Calculations on AlGa₃N₃P (space group #6) with HISS yield a theoretical widest gap in the density of states around E_F of 1.328 eV and a theoretical HOMO-LUMO gap of 1.328 eV.
Calculations on O-site N (N_O) in uranium dioxide (space group #225) (1 of 16 replaced) with DFT (PBEsol) yield a cell parameter a of 5.345 Å, an average of the 4 shortest interatomic distances from the doping site of 2.278 Å and a volume change per atom of -0.575 %.
With r2SCAN meta-GGA, we obtain for Ta-site vanadium in A15 AuTa₃ (space group #223) (1 of 24 replaced) a ΔE_sub of -0.17 eV.
With MACE-MPA-0 (machine-learned potential), we obtain for Ba2CuZn (space group R3m) a shear modulus (VRH average) of 7.03 GPa, a Young's modulus E in the Hill approximation of 17.79 GPa, a second-order elastic constant C11 of 28.85 GPa, a second-order elastic constant C12 of 7.67 GPa, a second-order elastic constant C13 of 5.83 GPa and a second-order elastic constant C33 of 19.70 GPa.
With HSE06 hybrid DFT, we obtain for GaB2P3 (space group Imm2) a cell parameter a of 3.380 Å, a b-axis length of 10.23 Å, a lattice parameter c of 4.892 Å, a mass density of 3.619 g/cm3, a mean NN distance of 2.030 Å and a shortest interatomic contact of 1.981 Å.
Calculations on a neutral Ag monovacancy (V_Ag) (7-fold site) in Ag₂Pd₂Sr₇ (space group #44) (33-atom supercell) with r²SCAN+SOC yield a D(E) averaged from about 0.4 eV below to about 0.4 eV above E_F of 0.607 states/eV per atom.
Calculations on a neutral K monovacancy (V_K) (18-fold site) in Cu₃K₃As₂ (space group #166) (32-atom supercell) with r2SCAN meta-GGA yield a mean outward displacement of first-shell atoms from the defect site of 0.008 Å and a maximum host-atom displacement Δr_max of 0.229 Å.
With r2SCAN meta-GGA, we obtain for Ni₃Pd₃FeMn (space group #99) a net spin moment of 1.27 μ_B/atom.
With DFT (PBEsol), we obtain for a neutral Ba vacancy in Ba2CoSi2O7 (space group C2/c) (24-atom cell, from the pure elements) a formation energy of 6.59 eV.
Calculations on Y-site Zr (Zr_Y) in InYGeS₄ (space group #4) (1 of 4 replaced) with DFT-LDA (remark: doubtful: it includes the strain energy of another functional's geometry) yield a ΔE_sub of 1.87 eV.
Calculations on Pd substituting for Cu in CuMoO4-III (space group P-1) (1 in 4) with PBEsol+DMFT (remark: not the ground state) yield a largest lasting magnetic moment of any d shell in the paramagnetic regime of 0.866 μB and a largest instantaneous d-shell magnetic moment of 1.537 μB.
With r2SCAN meta-GGA, we obtain for a neutral Sb monovacancy (V_Sb) in PdTi₆Sb₂ (space group #157) (supercell size: 27 atoms, reference: pure elements) a formation energy of 4.16 eV.
With rMS-RPBEl, we obtain for Ta-site W (W_Ta) (14-fold site) in Ta₂Se (space group #129) (1 of 16 replaced) (remark: doubtful: it includes the strain energy of another functional's geometry) a ΔE_sub of 0.41 eV.
With DFT-LDA, we obtain for a (10-10) slab of Ga₃CoZr₂ (about 9 Å thick, orientation given in the ordered crystal's axes, with tin in place of the outermost gallium) a vacuum work function of 4.07 eV.
Calculations on the (110) surface of CuPdHf (space group #123) (4.7 Å thick) with OFR2 yield a vacuum work function of 4.12 eV.
With DFT (PBEsol), we obtain for Bi-site As (As_Bi) in Li₂Ba₂SbBi (space group #187) (1 of 4 replaced) a ΔE_sub of -0.24 eV.